Relaxed structures from a DFT study of the step O-HfCl3* + glycol → O-HfCl2(OCH2CH2OH)* + HCl (earlier: HfCl4 binds at O-H and loses Cl as HCl) on α-cristobalite SiO2(101) with 4.9 single silanols per nm²

They can include metastable forms, forms that only their symmetry keeps from distorting, and reference structures, such as a clean host or a free molecule. Many lattices were held, and may come from another functional. Learned potentials proposed many of the starting structures, and made any amorphous part.

A slab (2 C, 2 Cl, 20 H, 1 Hf, 66 O and 32 Si atoms), relaxed in r2SCAN+rVV10 with the first 40 atoms held:
123
Lattice="12.8567 0 0 -2.0524 12.6918 0 0 0 22" pbc="T T F"
H 7.08 2.814 4.75
H 3.353 5.987 4.75
H -0.375 9.16 4.75
H 8.755 12.333 4.75
H 1.73 0.184 5.224
H 10.859 3.357 5.224
H 7.132 6.53 5.224
H 3.405 9.703 5.224
O 5.86 1.102 6.082
Si 6.589 2.542 6.105
O 2.133 4.275 6.082
Si 2.862 5.715 6.105
O 11.262 7.448 6.082
Si -0.866 8.888 6.105
O 7.535 10.621 6.082
Si 8.264 12.061 6.105
O 9.266 0.518 6.524
O 5.539 3.691 6.524
O 1.812 6.864 6.524
O 10.942 10.037 6.524
Si 2.254 0.294 6.593
O 0 2.816 6.648
Si 11.383 3.467 6.593
O 9.129 5.989 6.648
Si 7.656 6.64 6.593
O 5.402 9.162 6.648
Si 3.929 9.813 6.593
O 1.675 12.335 6.648
O 2.383 1.84 7.04
O 11.512 5.013 7.04
O 7.785 8.186 7.04
O 4.058 11.358 7.04
Si 5.232 0.017 7.095
Si 1.505 3.19 7.095
Si 10.634 6.363 7.095
Si 6.907 9.536 7.095
O 7.806 2.577 7.164
O 4.078 5.75 7.164
O 0.351 8.923 7.164
O 9.48 12.096 7.164
Si 9.107 1.719 7.604
O 10.408 2.676 7.618
Si 5.377 4.893 7.604
O 6.681 5.847 7.617
Si 1.649 8.063 7.599
O 2.953 9.02 7.618
Si 10.784 11.238 7.604
O -0.774 12.198 7.615
O 5.226 0.666 8.574
O 1.53 3.854 8.56
O 10.631 6.997 8.581
O 6.945 10.185 8.572
O 8.93 1.132 9.104
O 5.179 4.32 9.102
O 1.44 7.463 9.082
O 10.623 10.66 9.103
Si 4.576 0.444 10.033
O 0.08 2.194 9.975
Si 0.854 3.617 9.999
Si 9.994 6.788 10.048
O 5.519 8.49 9.964
Si 6.299 9.908 10.018
O 1.755 11.713 10.047
O 9.21 5.368 10.072
O -0.172 4.817 10.327
O 3.582 1.653 10.409
O 8.99 8.007 10.391
O 5.256 11.103 10.364
Si 9.433 1.354 10.63
Si 5.674 4.529 10.632
Si 1.944 7.672 10.605
Si -1.741 10.892 10.633
O 3.419 7.041 10.809
O 10.904 0.751 10.886
O 7.135 3.885 10.853
O -0.282 10.257 10.901
O 9.519 2.917 11.004
O 5.809 6.094 11.013
O 2.092 9.239 10.956
O -1.607 12.466 10.971
O 5.794 0.455 11.109
Si 12.455 1.14 11.116
O 2.019 3.658 11.114
O 11.18 6.816 11.146
Si 4.953 7.459 11.083
Si 8.669 4.287 11.155
O 7.441 9.954 11.156
Si 1.272 10.619 11.15
Si 5.047 12.281 11.439
Si 3.327 2.805 11.533
Si -0.375 5.925 11.497
Si 8.796 9.139 11.544
O 8.388 0.543 11.587
O 4.625 3.775 11.605
O 0.915 6.902 11.586
O 10.047 10.156 11.59
O 5.212 8.211 12.502
O -0.166 1.816 12.579
O 1.621 11.197 12.616
O 8.788 4.876 12.661
H 0.739 1.769 12.926
O -0.709 5.192 12.909
O 4.686 11.552 12.904
O 2.943 2.181 12.972
H -0.376 4.296 13.036
H 9.67 5.11 12.976
O 8.654 8.503 13.022
H 5.179 10.738 13.095
H 7.866 7.978 13.191
H 4.559 8.22 13.216
H 3.66 1.675 13.426
O 4.998 0.852 13.969
H 6.927 1.583 13.981
Hf 2.716 11.583 14.175
C 6.01 1.622 14.585
H 5.699 2.67 14.663
Cl 3.64 9.435 14.886
O 4.295 12.299 15.71
Cl 1.065 11.671 15.859
C 6.254 1.038 15.957
H 7.185 1.395 16.406
H 4.366 11.801 16.532
H 5.405 1.225 16.621

A slab (2 C, 2 Cl, 20 H, 1 Hf, 66 O and 32 Si atoms), relaxed in rev-vdW-DF2 with the first 40 atoms held:
123
Lattice="12.8567 0 0 -2.0524 12.6918 0 0 0 22" pbc="T T F"
H 7.08 2.814 4.75
H 3.353 5.987 4.75
H -0.375 9.16 4.75
H 8.755 12.333 4.75
H 1.73 0.184 5.224
H 10.859 3.357 5.224
H 7.132 6.53 5.224
H 3.405 9.703 5.224
O 5.86 1.102 6.082
Si 6.589 2.542 6.105
O 2.133 4.275 6.082
Si 2.862 5.715 6.105
O 11.262 7.448 6.082
Si -0.866 8.888 6.105
O 7.535 10.621 6.082
Si 8.264 12.061 6.105
O 9.266 0.518 6.524
O 5.539 3.691 6.524
O 1.812 6.864 6.524
O 10.942 10.037 6.524
Si 2.254 0.294 6.593
O 0 2.816 6.648
Si 11.383 3.467 6.593
O 9.129 5.989 6.648
Si 7.656 6.64 6.593
O 5.402 9.162 6.648
Si 3.929 9.813 6.593
O 1.675 12.335 6.648
O 2.383 1.84 7.04
O 11.512 5.013 7.04
O 7.785 8.186 7.04
O 4.058 11.358 7.04
Si 5.232 0.017 7.095
Si 1.505 3.19 7.095
Si 10.634 6.363 7.095
Si 6.907 9.536 7.095
O 7.806 2.577 7.164
O 4.078 5.75 7.164
O 0.351 8.923 7.164
O 9.48 12.096 7.164
Si 9.109 1.714 7.625
O 10.417 2.677 7.649
Si 5.378 4.888 7.625
O 6.69 5.848 7.648
Si 1.65 8.058 7.621
O 2.962 9.021 7.649
Si 10.784 11.234 7.625
O -0.764 12.198 7.646
O 5.229 0.673 8.589
O 1.534 3.866 8.57
O 10.629 7.01 8.592
O 6.946 10.194 8.584
O 8.922 1.112 9.132
O 5.167 4.299 9.129
O 1.431 7.447 9.114
O 10.603 10.646 9.132
O 0.088 2.178 9.994
Si 0.848 3.622 10.016
O 5.517 8.479 9.992
Si 6.287 9.916 10.038
Si 4.568 0.447 10.054
O 9.207 5.359 10.093
Si 9.982 6.797 10.068
O 1.758 11.696 10.07
O -0.204 4.819 10.338
O 3.548 1.655 10.422
O 8.957 8.015 10.41
O 5.221 11.112 10.373
Si 1.956 7.645 10.647
Si 9.45 1.332 10.664
Si 5.689 4.501 10.665
Si -1.732 10.868 10.668
O 3.433 6.984 10.845
O 10.923 0.696 10.915
O 7.152 3.825 10.874
O -0.273 10.192 10.912
O 9.575 2.905 11.04
O 5.859 6.075 11.048
O 2.138 9.22 11.008
O -1.555 12.449 11.018
Si 4.97 7.435 11.126
O 5.78 0.484 11.157
Si 12.477 1.12 11.156
O 2.012 3.692 11.151
Si 8.686 4.266 11.193
O 11.172 6.849 11.182
O 7.425 9.99 11.197
Si 1.28 10.595 11.186
Si -0.396 5.92 11.535
Si 5.034 12.283 11.477
O 8.394 0.537 11.643
Si 3.312 2.805 11.573
O 0.919 6.884 11.647
Si 8.775 9.143 11.59
O 4.635 3.76 11.663
O 10.051 10.148 11.652
O -0.157 1.813 12.629
O 5.233 8.182 12.562
O 8.787 4.852 12.714
O 1.598 11.186 12.667
O -0.761 5.167 12.946
O 4.667 11.539 12.949
H 0.761 1.772 12.977
O 2.906 2.169 13.016
H 9.679 5.082 13.038
H -0.425 4.259 13.066
O 8.613 8.494 13.075
H 5.175 10.721 13.139
H 7.782 8.016 13.243
H 4.557 8.211 13.271
H 3.631 1.662 13.482
H 6.895 1.597 14.043
O 4.96 0.844 14.053
Hf 2.685 11.561 14.244
C 5.979 1.621 14.665
H 5.658 2.674 14.758
Cl 3.621 9.405 14.941
O 4.288 12.281 15.777
Cl 1.021 11.626 15.922
C 6.249 1.024 16.034
H 7.194 1.386 16.469
H 4.39 11.772 16.601
H 5.407 1.211 16.721

A slab (2 C, 2 Cl, 20 H, 1 Hf, 66 O and 32 Si atoms), relaxed in PBEsol with the first 40 atoms held:
123
Lattice="12.8567 0 0 -2.0524 12.6918 0 0 0 22" pbc="T T F"
H 7.08 2.814 4.75
H 3.353 5.987 4.75
H -0.375 9.16 4.75
H 8.755 12.333 4.75
H 1.73 0.184 5.224
H 10.859 3.357 5.224
H 7.132 6.53 5.224
H 3.405 9.703 5.224
O 5.86 1.102 6.082
Si 6.589 2.542 6.105
O 2.133 4.275 6.082
Si 2.862 5.715 6.105
O 11.262 7.448 6.082
Si -0.866 8.888 6.105
O 7.535 10.621 6.082
Si 8.264 12.061 6.105
O 9.266 0.518 6.524
O 5.539 3.691 6.524
O 1.812 6.864 6.524
O 10.942 10.037 6.524
Si 2.254 0.294 6.593
O 0 2.816 6.648
Si 11.383 3.467 6.593
O 9.129 5.989 6.648
Si 7.656 6.64 6.593
O 5.402 9.162 6.648
Si 3.929 9.813 6.593
O 1.675 12.335 6.648
O 2.383 1.84 7.04
O 11.512 5.013 7.04
O 7.785 8.186 7.04
O 4.058 11.358 7.04
Si 5.232 0.017 7.095
Si 1.505 3.19 7.095
Si 10.634 6.363 7.095
Si 6.907 9.536 7.095
O 7.806 2.577 7.164
O 4.078 5.75 7.164
O 0.351 8.923 7.164
O 9.48 12.096 7.164
Si 9.112 1.718 7.616
O 10.414 2.681 7.636
Si 5.379 4.888 7.616
O 6.685 5.851 7.636
Si 1.654 8.06 7.618
O 2.958 9.026 7.636
Si 10.786 11.237 7.622
O -0.765 12.198 7.635
O 5.225 0.659 8.59
O 1.535 3.87 8.561
O 10.625 7.005 8.589
O 6.899 10.178 8.591
O 8.956 1.127 9.128
O 5.189 4.275 9.109
O 1.471 7.461 9.117
O 10.622 10.678 9.14
O 0.077 2.212 9.988
Si 0.844 3.647 10.003
Si 4.561 0.479 10.056
O 9.136 5.434 10.097
Si 9.969 6.831 10.064
O 5.43 8.574 10.097
Si 6.263 9.965 10.064
O 1.742 11.742 10.116
O -0.199 4.85 10.308
O 3.555 1.702 10.396
O 8.989 8.084 10.388
O 5.247 11.199 10.413
Si 5.68 4.525 10.643
Si 9.458 1.41 10.655
Si 1.945 7.676 10.662
Si -1.75 10.92 10.683
O 7.135 3.866 10.922
O 5.844 6.107 10.937
O 3.415 7.046 10.944
O 10.916 0.788 10.982
O 9.57 2.988 10.972
O 2.091 9.254 11.006
O -0.293 10.268 10.972
O -1.593 12.498 11.027
O 2.006 3.726 11.132
O 5.766 0.544 11.161
Si 12.479 1.186 11.176
Si 8.668 4.324 11.196
O 11.151 6.845 11.18
Si 4.969 7.446 11.187
O 7.43 10.037 11.186
Si 1.266 10.634 11.217
Si 3.305 2.843 11.547
Si -0.406 5.93 11.515
Si 5.043 12.388 11.487
O 8.389 0.652 11.64
O 4.614 3.809 11.643
O 0.886 6.915 11.633
Si 8.77 9.184 11.579
O 10.036 10.196 11.662
O -0.09 1.896 12.625
O 8.828 4.869 12.72
O 5.362 7.945 12.687
O 1.633 11.191 12.701
H 0.857 1.89 12.907
O -0.755 5.154 12.913
O 2.881 2.196 12.975
H -0.446 4.228 12.986
H 9.735 5.103 13.001
O 8.561 8.519 13.045
O 4.68 11.732 12.996
H 7.682 8.115 13.184
H 4.727 8.396 13.29
H 5.296 11.056 13.348
H 3.581 1.658 13.465
O 4.779 0.882 14.17
H 6.596 1.868 14.285
Hf 2.722 11.588 14.254
C 5.67 1.724 14.877
Cl 3.925 9.543 14.88
H 5.213 2.717 15.042
O 4.236 12.382 15.827
Cl 1.151 11.349 15.988
C 5.98 1.057 16.195
H 4.326 11.81 16.611
H 6.845 1.518 16.703
H 5.094 1.061 16.857
